Calculated properties

Within HSE06 with spin–orbit coupling, n-type carriers in C5A3 (pentacalcium trialuminate) is found to have a thermopower at room temperature for a doping level of 1e+18 cm⁻³ of -387 μV K⁻¹, a thermopower at room temperature for a doping level of 1e+19 cm⁻³ of -198 μV K⁻¹ and a thermopower at room temperature for a doping level of 1e+20 cm⁻³ of -60 μV K⁻¹.

N-type carriers in NiAs-type magnesium selenide was studied in HSE06 with spin–orbit coupling, where its thermopower at room temperature for a doping level of 1e+18 cm⁻³ equals -434 μV K⁻¹, its thermopower at room temperature for a doping level of 1e+19 cm⁻³ equals -242 μV K⁻¹, its thermopower at room temperature for a doping level of 1e+20 cm⁻³ equals -86 μV K⁻¹ and its thermopower at room temperature for a doping level of 1e+21 cm⁻³ equals -43 μV K⁻¹.

Within r²SCAN with spin–orbit coupling, n-type carriers in monoclinic calcium phosphide (Ca3P2) (C2/m, No. 12) is found to have a thermopower at room temperature for a doping level of 1e+18 cm⁻³ of -668 μV K⁻¹, a thermopower at room temperature for a doping level of 1e+19 cm⁻³ of -470 μV K⁻¹, a thermopower at room temperature for a doping level of 1e+20 cm⁻³ of -275 μV K⁻¹ and a thermopower at room temperature for a doping level of 1e+21 cm⁻³ of -99 μV K⁻¹.

Holes in nevskite (BiSe) (P-3m1) was studied in HSE06 with spin–orbit coupling, where its thermopower at room temperature for a doping level of 1e+18 cm⁻³ equals -24 μV K⁻¹, its thermopower at room temperature for a doping level of 1e+19 cm⁻³ equals -17 μV K⁻¹, its thermopower at room temperature for a doping level of 1e+20 cm⁻³ equals 42 μV K⁻¹ and its thermopower at room temperature for a doping level of 1e+21 cm⁻³ equals 6 μV K⁻¹.

Within r²SCAN with spin–orbit coupling, n-type carriers in monoclinic As3 Mg2 P1 Sn2 (C2, No. 5) is found to have a thermopower at room temperature for a doping level of 1e+18 cm⁻³ of -222 μV K⁻¹, a thermopower at room temperature for a doping level of 1e+19 cm⁻³ of -77 μV K⁻¹ and a thermopower at room temperature for a doping level of 1e+20 cm⁻³ of -53 μV K⁻¹.

Within HSE06 with spin–orbit coupling, n-type carriers in orthorhombic indium(I) chloride (InCl) (Cmcm, No. 63) is found to have a thermopower at room temperature for a doping level of 1e+18 cm⁻³ of -466 μV K⁻¹, a thermopower at room temperature for a doping level of 1e+19 cm⁻³ of -272 μV K⁻¹, a thermopower at room temperature for a doping level of 1e+20 cm⁻³ of -107 μV K⁻¹ and a thermopower at room temperature for a doping level of 1e+21 cm⁻³ of -29 μV K⁻¹.

Within r²SCAN with spin–orbit coupling, free holes in monoclinic B1 Na1 O8 S2 (P2/c, No. 13) (remark: The holes are so heavy that they may hop rather than move in bands, which the calculation assumes) is found to have a thermopower at room temperature for a doping level of 1e+18 cm⁻³ of 671 μV K⁻¹, a thermopower at room temperature for a doping level of 1e+19 cm⁻³ of 473 μV K⁻¹, a thermopower at room temperature for a doping level of 1e+20 cm⁻³ of 277 μV K⁻¹ and a thermopower at room temperature for a doping level of 1e+21 cm⁻³ of 102 μV K⁻¹.

Within HSE06 with spin–orbit coupling, n-type carriers in trigonal Cd1 Mg1 S1 Se1 (P3m1, No. 156) is found to have a thermopower at room temperature for a doping level of 1e+18 cm⁻³ of -280 μV K⁻¹, a thermopower at room temperature for a doping level of 1e+19 cm⁻³ of -111 μV K⁻¹ and a thermopower at room temperature for a doping level of 1e+20 cm⁻³ of -29 μV K⁻¹.